Relaxed structures from a DFT study of an O vacancy near the interface of HfO2 on GaAs(110)

They can include metastable forms and reference structures, such as a clean host or a free molecule. Learned potentials proposed many of the starting structures, and made any amorphous part.

A periodic cell (As48Ga48H4Hf39O77, charge -2), relaxed in r2SCAN:
216
Lattice="11.3358 0 0 0 12.0234 0 -0.0142 0.5917 27.5038" pbc="T T T"
As 7.053 0.109 0
Ga 8.205 2.28 0.053
As 1.256 0.102 0.324
As 6.89 4.372 0.276
Ga 2.85 2.035 0.455
As 1.363 4.034 0.456
Ga 8.694 10.368 0.485
Ga 8.507 6.146 0.622
Ga 2.653 10.143 0.589
As 1.281 8.076 0.732
As 7.344 8.307 0.652
Ga 2.634 6.042 0.808
Ga 5.861 0.183 2.206
As 9.813 2.176 2.182
Ga 0.017 0.232 2.407
As 4.313 2.112 2.434
Ga 5.671 4.171 2.406
As 4.32 10.236 2.374
Ga 11.321 4.074 2.456
As 4.329 6.205 2.508
Ga 5.71 8.234 2.501
As 9.959 6.13 2.557
As 9.96 10.249 2.561
Ga 11.254 8.198 2.703
Ga 8.526 2.153 4.298
As 1.439 0.205 4.423
As 7.087 0.164 4.36
As 1.468 4.145 4.415
As 7.084 4.141 4.419
Ga 2.877 10.232 4.403
Ga 2.926 2.154 4.452
Ga 8.483 6.144 4.5
Ga 2.861 6.179 4.487
As 7.113 8.187 4.492
Ga 8.503 10.215 4.508
As 1.471 8.202 4.557
As 9.929 2.171 6.337
Ga 0.026 0.181 6.441
Ga 5.695 0.166 6.384
Ga 0.034 4.162 6.405
Ga 5.688 4.162 6.445
As 4.259 10.198 6.429
As 4.278 2.16 6.479
As 4.278 6.172 6.485
As 9.944 6.169 6.46
Ga 0.024 8.184 6.534
Ga 5.676 8.191 6.468
As 9.951 10.191 6.485
Ga 8.521 2.173 8.363
As 1.453 4.173 8.395
As 7.093 4.169 8.444
As 7.115 12.177 8.376
Ga 2.849 2.156 8.477
Ga 2.867 6.173 8.505
Ga 8.516 6.173 8.458
As 1.448 8.171 8.515
As 7.099 8.187 8.453
Ga 2.84 10.2 8.451
Ga 8.541 10.178 8.495
As 1.414 12.192 8.463
As 9.966 2.187 10.34
Ga 0.057 4.181 10.391
Ga 5.644 4.159 10.45
As 9.927 6.16 10.448
Ga 5.639 8.207 10.428
Ga 5.681 12.183 10.367
As 4.241 2.146 10.481
As 4.255 6.182 10.523
Ga 0.04 8.139 10.532
As 4.212 10.199 10.463
As 9.978 10.153 10.494
Ga 0.019 12.193 10.503
As 7.256 12.183 12.242
Ga 8.551 2.245 12.323
As 1.5 4.165 12.359
As 7.044 4.159 12.437
Ga 8.372 6.195 12.356
As 7.006 8.209 12.414
Ga 8.533 10.107 12.482
Ga 2.75 10.183 12.498
As 1.386 12.207 12.547
Ga 2.898 2.133 12.582
As 1.434 8.11 12.561
Ga 2.941 6.144 12.656
Ga 5.62 12.112 13.961
Ga 11.301 4.448 14.21
As 10.077 2.272 14.258
As 9.657 6.221 14.395
Ga 11.137 8.179 14.407
As 4.13 10.227 14.443
Ga 5.651 4.199 14.5
Ga 5.629 8.25 14.469
Ga 11.219 12.114 14.537
As 4.308 2.087 14.568
As 9.764 10.177 14.607
As 4.264 6.21 14.732
H 9.025 2.355 15.326
O 1.158 5.161 15.407
H 6.652 8.429 15.632
O 6.394 11.705 15.639
O 6.935 4.267 15.924
O 0.36 8.044 16.3
O 0.515 12.218 16.261
Hf 8.223 5.796 16.708
Hf 4.368 11.968 16.718
Hf 1.446 6.265 16.899
O 8.627 8.05 17.21
Hf 10.25 9.165 17.323
O 8.453 1.495 17.442
O 8.874 4.046 17.35
O 6.444 6.452 17.445
Hf 7.304 11.829 17.359
O 3.074 1.271 17.512
O 5.804 1.293 17.507
Hf 6.898 3 17.61
O 2.764 10.818 17.575
O 3.169 7.534 17.671
O 5.011 3.895 17.828
O 2.797 4.985 17.764
O 8.998 10.774 17.758
O 5.388 10.572 17.89
Hf 10.184 2.714 18.026
O 0.065 5.394 18.015
Hf 4.567 5.998 18.04
Hf 1.238 12.3 18.028
O 1.041 2.494 18.311
Hf 3.175 3.075 18.421
Hf 3.694 9.351 18.52
O 8.689 6.14 18.73
O 11.322 10.451 18.761
Hf 7.397 7.7 18.931
O 10.735 7.954 18.985
O 10.727 0.955 19.057
O 5.256 7.868 19.282
O 7.307 11.877 19.458
O 7.058 3.317 19.64
Hf 9.385 11.637 19.63
Hf 10.511 5.989 19.656
O 2.154 9.095 19.909
O 7.776 9.381 19.908
O 4.861 5.298 20.011
O 1.916 0.645 20.061
O 4.316 2.199 20.078
O 2.244 3.814 20.098
O 4.164 10.443 20.268
Hf 0.177 9.145 20.388
Hf 0.78 2.434 20.551
Hf 6.266 10.568 20.569
Hf 8.861 3.279 20.748
O 7.247 6.898 20.82
O 8.945 1.168 21.026
Hf 5.541 3.505 20.997
O 9.375 5.221 21.126
O 0.671 6.426 21.055
Hf 3.49 0.619 21.249
O 10.181 10.588 21.156
Hf 5.257 6.872 21.259
O 3.287 7.117 21.5
Hf 2.286 5.204 21.586
O 5.459 12.151 21.592
O 10.028 8.016 21.668
Hf 3.124 9.213 21.779
O 5.293 8.892 21.887
O 7.203 4.373 22.118
O 0.21 1.282 22.178
O 0.971 3.713 22.214
O 4.095 4.298 22.29
O 1.136 8.946 22.279
O 7.515 10.841 22.336
Hf 8.203 6.228 22.508
O 3.093 11.095 22.629
O 2.93 1.863 22.663
O 5.946 2.332 22.719
Hf 9.186 9.588 22.737
O 9.35 2.992 22.842
Hf 9.69 0.939 22.9
Hf 0.206 7.261 23.064
O 5.85 6.538 23.177
O 7.756 8.253 23.333
O 1.793 5.936 23.415
Hf 6.285 12.277 23.394
O 10.018 6.017 23.557
Hf 0.975 2.419 23.819
O 10.008 11.152 23.842
Hf 7.6 3.209 23.915
Hf 5.842 8.678 23.903
Hf 4.237 3.058 23.987
O 3.548 8.835 23.961
O 7.913 1.157 24.059
O 10.24 8.59 24.186
O 5.563 10.624 24.336
O 7.83 5.347 24.449
O 4.644 0.981 24.536
Hf 3.456 11.427 24.595
O 10.731 1.461 24.697
O 1.734 12.439 24.733
O 4.015 5.069 24.818
O 2.454 3.227 24.912
O 0.203 4.235 24.933
O 5.949 3.568 25.007
Hf 5.84 5.709 25.155
O 0.868 7.28 25.199
Hf 9.812 5.093 25.339
Hf 2.044 5.271 25.306
O 0.945 9.864 25.351
Hf 11.294 11.672 25.417
O 5.72 7.645 25.562
Hf 2.55 8.558 25.656
O 8.82 3.394 25.776
Hf 10.725 8.569 26.083
O 3.415 10.319 26.337
O 3.111 6.803 26.443
O 9.731 6.767 26.562
O 10.006 10.426 26.626
H 3.914 2.58 26.83
H 6.427 8.85 26.96

A periodic cell (As48Ga48H4Hf39O77, charge +1, net moment 1 μB), relaxed in r2SCAN:
216
Lattice="11.3358 0 0 0 12.0234 0 -0.0142 0.5917 27.5038" pbc="T T T"
Ga 8.245 2.304 0.115
As 1.242 0.142 0.291
As 6.922 4.398 0.291
Ga 2.828 2.081 0.435
As 1.31 4.075 0.441
Ga 8.693 10.408 0.47
Ga 8.513 6.202 0.625
Ga 2.645 10.184 0.575
As 1.264 8.119 0.701
As 7.335 8.35 0.653
Ga 2.608 6.073 0.8
Ga 5.843 0.212 2.191
As 9.824 2.201 2.21
Ga 0.019 0.248 2.399
As 4.293 2.143 2.417
Ga 5.656 4.196 2.411
As 4.308 10.263 2.366
Ga 11.311 4.112 2.484
As 4.311 6.229 2.501
Ga 5.696 8.259 2.508
As 9.956 10.273 2.55
As 9.951 6.164 2.567
Ga 11.251 8.225 2.698
Ga 8.51 2.173 4.31
As 1.434 0.222 4.424
As 7.074 0.185 4.35
As 1.463 4.166 4.444
As 7.073 4.162 4.425
Ga 2.872 10.252 4.402
Ga 2.917 2.173 4.45
Ga 2.857 6.198 4.496
Ga 8.47 6.166 4.508
As 7.099 8.207 4.508
Ga 8.491 10.235 4.501
As 1.469 8.221 4.553
As 9.928 2.185 6.347
Ga 0.018 0.19 6.445
Ga 5.687 0.179 6.376
Ga 0.027 4.177 6.442
As 4.256 10.21 6.434
As 4.269 2.172 6.486
Ga 5.679 4.173 6.453
As 4.275 6.184 6.501
As 9.935 6.182 6.475
Ga 0.012 8.196 6.524
Ga 5.671 8.205 6.494
As 9.941 10.202 6.487
Ga 8.516 2.181 8.356
Ga 2.833 10.2 8.442
As 7.114 12.182 8.374
Ga 2.84 2.162 8.482
As 1.445 4.18 8.46
As 7.091 4.174 8.462
Ga 2.86 6.181 8.51
Ga 8.512 6.178 8.47
As 1.443 8.174 8.511
As 7.094 8.191 8.5
Ga 8.538 10.18 8.498
As 1.41 12.196 8.483
Ga 5.663 12.167 10.341
As 9.969 2.191 10.351
As 4.242 2.148 10.493
Ga 0.059 4.187 10.472
Ga 5.634 4.164 10.452
As 4.261 6.184 10.54
As 9.927 6.159 10.478
Ga 0.054 8.123 10.527
Ga 5.661 8.212 10.497
As 9.996 10.14 10.51
As 4.204 10.189 10.465
Ga 0.014 12.194 10.52
Ga 8.423 2.243 12.208
As 7.251 12.136 12.216
Ga 8.389 6.181 12.38
As 1.505 4.146 12.506
As 7.009 4.179 12.473
As 7.019 8.194 12.53
Ga 8.571 10.091 12.491
Ga 2.754 10.184 12.481
Ga 2.946 2.12 12.602
As 1.481 8.082 12.556
As 1.406 12.224 12.581
Ga 2.99 6.119 12.667
Ga 5.663 12.05 13.953
As 9.902 2.215 14.193
Ga 11.218 4.354 14.29
As 9.684 6.197 14.437
Ga 11.238 8.122 14.409
As 4.11 10.202 14.433
As 4.357 2.023 14.59
Ga 5.734 4.095 14.607
Ga 5.591 8.23 14.569
As 9.899 10.174 14.633
Ga 11.237 12.217 14.55
As 4.27 6.12 14.803
H 8.878 2.19 15.309
O 6.468 11.644 15.612
H 6.487 8.455 15.828
O 7.144 4.009 16.002
O 0.544 4.383 16.105
O 0.375 7.843 16.321
O 0.339 0.906 16.352
Hf 4.367 11.929 16.632
Hf 8.381 5.534 16.79
Hf 1.49 6.148 17.004
Hf 10.964 2.779 17.079
O 8.607 7.861 17.11
Hf 10.104 9.036 17.171
O 9.234 3.79 17.445
O 6.558 6.209 17.425
Hf 7.207 11.538 17.408
O 5.824 1.147 17.516
O 3.163 1.247 17.511
O 2.692 10.812 17.5
O 2.926 4.865 17.649
O 8.427 1.182 17.685
Hf 7.014 2.749 17.67
O 3.088 7.432 17.692
O 5.172 3.789 17.835
O 5.321 10.474 17.776
O 9.009 10.621 17.785
Hf 4.642 5.928 17.989
Hf 1.342 12.355 18.054
O 1.282 2.711 18.191
Hf 3.38 3.026 18.456
O 0.381 5.748 18.497
Hf 3.651 9.306 18.471
O 8.826 6.055 18.741
O 0.052 10.9 18.811
O 10.831 1.448 18.907
Hf 7.354 7.539 18.899
O 10.675 8.309 19.003
O 5.229 7.709 19.165
Hf 9.456 12.038 19.334
O 7.33 11.778 19.514
O 7.214 3.263 19.668
O 2.1 9.221 19.849
O 7.59 9.222 19.82
Hf 10.511 6.446 19.879
O 1.968 0.817 19.977
O 4.905 5.224 19.97
O 4.449 2.159 20.098
O 2.359 3.798 20.112
O 4.234 10.335 20.202
Hf 0.769 2.53 20.427
Hf 0.149 9.525 20.373
Hf 6.314 10.515 20.64
O 7.232 6.783 20.796
O 9.029 1.395 20.859
Hf 8.853 3.471 20.916
Hf 5.604 3.494 21.017
O 10.022 10.858 21.073
O 9.455 5.364 21.202
O 0.715 6.423 21.195
Hf 3.505 0.659 21.279
Hf 5.244 6.8 21.266
O 3.277 7.126 21.407
O 10.096 8.126 21.524
Hf 2.313 5.202 21.603
O 5.418 12.115 21.638
Hf 3.128 9.214 21.73
O 5.294 8.82 21.87
O 0.248 1.327 22.032
O 0.909 3.765 22.128
O 7.3 4.339 22.126
O 1.113 9.052 22.213
O 4.189 4.355 22.289
O 7.504 10.834 22.368
O 2.937 1.943 22.611
Hf 8.166 6.289 22.6
O 3.059 11.11 22.561
Hf 9.739 0.886 22.74
O 5.959 2.334 22.729
Hf 9.201 9.636 22.676
O 9.379 3.008 22.808
Hf 0.267 7.326 23.073
O 5.91 6.504 23.17
O 7.769 8.28 23.279
O 1.872 5.972 23.436
Hf 6.277 12.288 23.417
O 10.021 6.131 23.58
Hf 0.968 2.466 23.742
O 10.05 11.165 23.756
Hf 5.824 8.681 23.892
O 3.532 8.855 23.926
O 7.979 1.133 23.965
Hf 4.272 3.073 24.005
Hf 7.683 3.168 24.02
O 10.253 8.649 24.123
O 5.538 10.62 24.316
O 4.612 0.982 24.51
O 10.723 1.469 24.535
O 7.863 5.352 24.479
Hf 3.421 11.418 24.564
O 1.734 12.49 24.665
O 2.447 3.254 24.842
O 0.211 4.271 24.87
O 4.06 5.048 24.867
O 5.999 3.55 25.012
Hf 5.875 5.699 25.219
O 0.871 7.33 25.173
Hf 2.069 5.278 25.316
O 0.958 9.922 25.304
Hf 9.853 5.151 25.357
Hf 11.302 11.717 25.372
O 5.726 7.646 25.538
Hf 2.551 8.578 25.66
O 8.874 3.409 25.777
Hf 10.718 8.631 26.047
O 3.414 10.347 26.312
O 3.115 6.822 26.427
O 9.736 6.84 26.548
O 10 10.484 26.57
H 3.884 2.657 26.793
H 6.411 8.903 26.968
As 7.048 0.748 27.488

A periodic cell (As48Ga48H4Hf39O77, charge -1, net moment 1 μB), relaxed in r2SCAN:
216
Lattice="11.3358 0 0 0 12.0234 0 -0.0142 0.5917 27.5038" pbc="T T T"
Ga 8.238 2.299 0.075
As 1.243 0.129 0.303
As 6.916 4.386 0.298
Ga 2.825 2.067 0.443
As 1.319 4.063 0.446
Ga 8.698 10.394 0.459
Ga 8.513 6.186 0.621
Ga 2.64 10.169 0.572
As 1.261 8.105 0.711
As 7.339 8.338 0.656
Ga 2.608 6.065 0.796
Ga 5.845 0.204 2.188
As 9.812 2.192 2.201
Ga 0.013 0.245 2.396
As 4.295 2.134 2.424
Ga 5.658 4.188 2.409
As 4.307 10.255 2.362
Ga 11.308 4.098 2.47
As 4.311 6.22 2.495
Ga 5.694 8.251 2.499
As 9.952 10.266 2.546
As 9.949 6.152 2.566
Ga 11.246 8.216 2.693
As 7.069 0.178 4.349
Ga 8.507 2.166 4.305
As 1.428 0.217 4.416
Ga 2.913 2.167 4.446
As 1.456 4.158 4.431
As 7.067 4.154 4.427
Ga 2.866 10.245 4.391
Ga 2.849 6.191 4.478
Ga 8.466 6.158 4.502
As 1.462 8.215 4.547
As 7.094 8.2 4.497
Ga 8.486 10.228 4.492
As 9.915 2.178 6.347
Ga 0.01 0.186 6.429
Ga 5.677 0.174 6.372
Ga 0.018 4.168 6.423
As 4.244 10.206 6.422
As 4.258 2.167 6.481
Ga 5.67 4.166 6.452
As 4.261 6.177 6.481
As 9.928 6.175 6.466
Ga 0.005 8.191 6.516
Ga 5.658 8.198 6.474
As 9.932 10.197 6.475
Ga 8.505 2.175 8.369
As 1.423 4.171 8.435
Ga 2.818 10.199 8.433
As 7.101 12.179 8.365
Ga 2.826 2.156 8.477
As 7.079 4.168 8.457
Ga 2.84 6.171 8.485
Ga 8.501 6.171 8.459
As 1.426 8.171 8.502
As 7.085 8.184 8.465
Ga 8.523 10.178 8.485
As 1.389 12.193 8.462
Ga 5.663 12.172 10.345
As 9.924 2.187 10.375
Ga 0.022 4.174 10.438
Ga 5.641 8.201 10.448
As 4.206 10.186 10.435
As 4.23 2.143 10.479
Ga 5.637 4.149 10.463
As 4.254 6.171 10.49
As 9.897 6.157 10.467
Ga 0.014 8.133 10.508
As 9.949 10.141 10.498
Ga 11.319 12.191 10.491
As 7.233 12.15 12.223
Ga 8.473 2.232 12.34
As 1.478 4.148 12.43
Ga 8.358 6.185 12.386
Ga 2.747 10.181 12.444
As 6.994 4.168 12.497
As 1.439 8.1 12.516
As 6.964 8.183 12.48
Ga 8.518 10.078 12.498
As 1.387 12.198 12.506
Ga 2.9 2.116 12.574
Ga 2.928 6.13 12.57
Ga 5.626 12.075 13.951
Ga 11.224 4.332 14.243
As 10 2.173 14.262
As 9.688 6.198 14.411
Ga 11.182 8.158 14.38
As 4.071 10.229 14.42
Ga 5.521 8.246 14.515
Ga 11.275 12.092 14.502
As 4.296 2.042 14.568
Ga 5.646 4.133 14.61
As 9.816 10.148 14.599
As 4.13 6.165 14.722
H 9.05 2.186 15.427
O 6.42 11.695 15.606
H 6.503 8.378 15.717
O 0.774 4.705 15.897
O 7.032 4.144 15.988
O 0.6 12.309 16.195
O 0.465 7.988 16.264
Hf 8.279 5.704 16.737
Hf 1.732 6.372 16.749
Hf 4.324 11.97 16.655
O 8.661 7.966 17.179
O 9.179 3.962 17.281
Hf 10.227 9.151 17.281
O 6.5 6.37 17.441
Hf 7.191 11.652 17.404
O 5.775 1.242 17.488
O 3.122 1.283 17.514
Hf 11.146 3.897 17.585
O 3.24 7.522 17.634
O 2.757 10.832 17.569
O 8.363 1.269 17.74
Hf 7.021 2.818 17.653
O 2.924 4.953 17.684
O 5.349 10.515 17.775
O 8.945 10.664 17.763
O 5.155 3.856 17.9
Hf 1.238 12.361 17.995
Hf 4.67 5.95 18.116
O 1.207 2.627 18.151
O 0.383 5.768 18.152
Hf 3.357 3.035 18.473
Hf 3.719 9.381 18.508
O 8.776 6.078 18.726
O 0.005 10.617 18.662
Hf 7.422 7.63 18.957
O 10.723 8.111 18.995
O 10.912 1.162 19.115
O 5.28 7.772 19.274
Hf 9.431 11.936 19.409
O 7.259 11.769 19.502
O 7.273 3.294 19.646
Hf 10.562 6.169 19.795
O 2.148 9.179 19.875
O 2.023 0.779 19.996
O 4.932 5.25 20.044
O 7.709 9.251 19.989
O 4.462 2.192 20.117
O 2.313 3.818 20.068
O 4.255 10.384 20.25
Hf 0.164 9.363 20.344
Hf 0.717 2.472 20.457
Hf 6.331 10.532 20.696
Hf 9.021 3.413 20.828
O 7.259 6.797 20.826
O 8.931 1.286 20.933
Hf 5.685 3.5 21.022
O 10.089 10.755 21.038
O 0.744 6.392 21.123
O 9.45 5.343 21.23
Hf 3.522 0.657 21.274
Hf 5.278 6.845 21.304
O 3.305 7.114 21.455
Hf 2.343 5.157 21.598
O 10.112 8.084 21.577
O 5.45 12.122 21.685
Hf 3.138 9.212 21.751
O 5.308 8.851 21.923
O 0.259 1.283 22.116
O 0.976 3.729 22.176
O 7.303 4.357 22.155
O 1.141 9.005 22.229
O 4.198 4.304 22.291
O 7.55 10.868 22.408
Hf 8.199 6.272 22.594
O 3.087 11.099 22.594
O 2.965 1.902 22.663
O 6.002 2.332 22.746
Hf 9.222 9.62 22.664
Hf 9.732 0.908 22.78
O 9.412 3.009 22.814
Hf 0.265 7.294 23.043
O 5.916 6.52 23.208
O 7.783 8.286 23.304
O 1.863 5.959 23.424
Hf 6.314 12.295 23.456
O 10.044 6.096 23.596
Hf 0.996 2.431 23.771
O 10.075 11.157 23.757
Hf 5.857 8.683 23.933
O 7.995 1.159 24.03
Hf 4.283 3.063 24.003
Hf 7.679 3.196 23.961
O 3.556 8.851 23.957
O 10.264 8.631 24.127
O 5.575 10.622 24.361
O 7.877 5.355 24.497
O 4.647 0.984 24.551
O 10.739 1.467 24.606
Hf 3.456 11.421 24.575
O 1.752 12.461 24.707
O 2.473 3.243 24.878
O 0.232 4.256 24.901
O 4.064 5.056 24.851
O 6.01 3.557 25.018
Hf 5.883 5.694 25.207
O 0.877 7.31 25.176
Hf 2.074 5.273 25.298
O 0.959 9.895 25.326
Hf 9.868 5.13 25.367
Hf 11.303 11.702 25.37
O 5.743 7.639 25.578
Hf 2.552 8.571 25.654
O 8.881 3.41 25.795
Hf 10.724 8.609 26.034
O 3.414 10.337 26.328
O 3.114 6.813 26.438
O 9.74 6.822 26.564
O 9.995 10.464 26.575
H 3.898 2.634 26.825
H 6.416 8.88 26.971
As 7.047 0.734 27.492

A periodic cell (As48Ga48H4Hf39O77, charge -1, net moment 1 μB), relaxed in r2SCAN:
216
Lattice="11.3358 0 0 0 12.0234 0 -0.0142 0.5917 27.5038" pbc="T T T"
Ga 8.214 2.275 0.077
As 1.248 0.108 0.304
As 6.9 4.371 0.285
Ga 2.831 2.048 0.456
As 1.323 4.041 0.471
Ga 8.696 10.368 0.476
Ga 8.505 6.155 0.629
Ga 2.649 10.148 0.567
As 1.275 8.082 0.722
As 7.338 8.313 0.656
Ga 2.619 6.039 0.811
Ga 5.849 0.191 2.197
As 9.812 2.181 2.197
Ga 0.018 0.236 2.402
As 4.301 2.123 2.433
Ga 5.662 4.179 2.41
As 4.308 10.245 2.365
Ga 11.305 4.086 2.486
As 4.319 6.212 2.509
Ga 5.699 8.245 2.506
As 9.949 6.144 2.57
As 9.959 10.256 2.555
Ga 11.253 8.205 2.701
Ga 8.515 2.167 4.304
As 1.431 0.221 4.429
As 7.077 0.179 4.353
As 1.462 4.163 4.437
As 7.076 4.157 4.425
Ga 2.87 10.249 4.399
Ga 2.918 2.17 4.456
Ga 2.857 6.196 4.493
Ga 8.471 6.163 4.508
As 7.102 8.206 4.503
Ga 8.496 10.232 4.503
As 1.467 8.218 4.558
As 9.925 2.196 6.341
Ga 5.688 0.189 6.375
Ga 0.027 4.189 6.427
As 4.252 10.223 6.429
Ga 0.019 0.204 6.454
As 4.27 2.183 6.486
Ga 5.682 4.184 6.452
As 4.276 6.197 6.492
As 9.934 6.195 6.471
Ga 0.015 8.208 6.532
Ga 5.671 8.219 6.485
As 9.943 10.214 6.485
As 7.112 0.182 8.366
Ga 8.515 2.204 8.358
As 1.447 4.208 8.425
Ga 2.83 10.231 8.445
As 1.403 0.2 8.492
Ga 2.838 2.187 8.482
As 7.088 4.199 8.457
Ga 2.861 6.208 8.503
Ga 8.509 6.206 8.468
As 1.442 8.202 8.515
As 7.091 8.222 8.482
Ga 8.54 10.207 8.497
As 9.97 2.231 10.338
Ga 5.663 12.215 10.338
Ga 0.06 4.226 10.43
As 4.231 2.181 10.488
Ga 5.626 4.199 10.452
As 4.257 6.228 10.521
As 9.925 6.199 10.462
Ga 0.051 8.167 10.538
Ga 5.644 8.258 10.471
As 4.193 10.24 10.465
As 9.989 10.182 10.501
Ga 0.013 12.234 10.547
As 7.263 12.212 12.19
Ga 8.485 2.3 12.25
As 1.508 4.205 12.418
As 7.023 4.219 12.445
Ga 8.379 6.24 12.368
As 7.007 8.252 12.478
Ga 2.73 10.248 12.494
Ga 8.55 10.15 12.479
Ga 2.904 2.166 12.593
Ga 2.971 6.173 12.649
As 1.455 8.146 12.572
As 1.358 12.269 12.636
Ga 5.669 12.133 13.925
As 9.981 2.357 14.196
Ga 11.306 4.497 14.259
As 9.665 6.253 14.4
Ga 11.163 8.204 14.413
As 4.142 10.275 14.406
Ga 5.598 8.271 14.526
As 4.348 2.094 14.558
Ga 5.705 4.193 14.551
As 9.79 10.233 14.623
Ga 11.122 12.271 14.632
As 4.263 6.193 14.757
H 8.935 2.404 15.287
O 6.504 11.746 15.567
O 0.933 4.983 15.725
H 6.523 8.497 15.756
O 7.038 4.153 15.977
O 0.38 8.043 16.301
O 0.109 0.756 16.488
Hf 4.334 12.011 16.615
Hf 8.358 5.671 16.776
Hf 1.553 6.332 16.934
O 8.605 7.907 17.045
Hf 10.178 9.153 17.234
O 9.111 3.87 17.378
Hf 7.198 11.676 17.371
O 3.024 1.268 17.453
O 5.807 1.255 17.455
O 6.552 6.313 17.491
O 2.781 10.803 17.463
Hf 6.917 2.911 17.637
O 3.29 7.531 17.607
O 8.46 1.362 17.674
Hf 10.354 2.317 17.692
O 5.378 10.559 17.729
O 2.891 4.962 17.757
O 8.944 10.727 17.806
O 5.079 3.821 17.89
Hf 1.266 12.166 18.049
Hf 4.661 5.968 18.063
O 0.99 2.545 18.287
Hf 3.186 3.06 18.425
O 0.369 6.008 18.412
Hf 3.761 9.339 18.448
O 0.22 10.352 18.428
O 8.787 6.054 18.732
Hf 7.525 7.678 18.893
O 10.772 0.801 19.097
O 10.089 8.351 19.097
O 5.317 7.817 19.237
O 7.156 11.868 19.49
O 7.184 3.242 19.669
Hf 9.209 11.688 19.657
O 2.22 9.059 19.822
Hf 10.511 6.462 19.875
O 7.657 9.385 19.91
O 1.917 0.672 19.968
O 4.932 5.252 20.034
O 4.354 2.161 20.075
O 2.246 3.755 20.091
O 4.198 10.439 20.207
Hf 0.235 9.255 20.25
Hf 0.69 2.409 20.468
Hf 6.238 10.538 20.686
O 7.312 6.88 20.804
Hf 8.862 3.371 20.868
O 8.91 1.234 20.987
Hf 5.569 3.465 21.007
O 10.092 10.575 21.071
Hf 3.478 0.589 21.237
O 9.459 5.246 21.159
Hf 5.317 6.867 21.232
O 0.686 6.256 21.264
O 3.324 7.063 21.459
Hf 2.311 5.133 21.612
O 9.943 7.862 21.701
Hf 3.104 9.156 21.726
O 5.404 12.133 21.694
O 5.283 8.877 21.885
O 0.181 1.235 22.104
O 7.249 4.374 22.117
O 0.94 3.642 22.17
O 1.105 8.916 22.175
O 4.136 4.215 22.304
O 7.557 10.884 22.365
Hf 8.256 6.273 22.54
O 3.052 11.042 22.574
O 2.932 1.813 22.652
O 5.995 2.318 22.741
Hf 9.205 9.544 22.702
O 9.348 2.981 22.809
Hf 9.679 0.873 22.866
Hf 0.256 7.217 23.08
O 5.87 6.523 23.167
O 7.738 8.28 23.345
O 1.876 5.894 23.46
Hf 6.297 12.276 23.459
O 10.051 6 23.613
Hf 0.99 2.37 23.77
O 10.042 11.112 23.793
Hf 5.806 8.641 23.919
O 3.524 8.813 23.946
Hf 4.264 3.013 24.011
Hf 7.63 3.206 23.96
O 7.953 1.153 24.077
O 10.258 8.578 24.161
O 5.554 10.592 24.327
O 4.628 0.944 24.549
O 7.853 5.34 24.465
O 10.722 1.428 24.62
Hf 3.438 11.373 24.552
O 1.73 12.41 24.696
O 2.458 3.181 24.88
O 0.222 4.195 24.933
O 4.048 5.007 24.856
O 5.98 3.528 25.03
Hf 5.862 5.681 25.171
O 0.874 7.258 25.204
Hf 2.067 5.213 25.329
O 0.952 9.85 25.33
Hf 9.855 5.077 25.383
Hf 11.297 11.648 25.391
O 5.697 7.612 25.572
Hf 2.55 8.523 25.663
O 8.843 3.379 25.786
Hf 10.723 8.559 26.066
O 3.409 10.303 26.313
O 3.116 6.77 26.449
O 9.735 6.776 26.577
O 10.002 10.421 26.601
H 3.898 2.626 26.831
H 6.418 8.867 26.967
As 7.041 0.705 27.499
